When a freestanding rutile-type TiO2 (P42/mnm) nanosheet with (101) faces and a thickness of 6 cation layers (2×1 cell, with 5 HF taken up on each face per 50 Å² cell) is calculated with r2SCAN+rVV10 (remark: not checked against measurements; these methods wrongly put other TiO2 phases below rutile), the energy relative to the bulk rutile (P42/mnm) phase and free HF at 0 K is -295.3 meV per cation.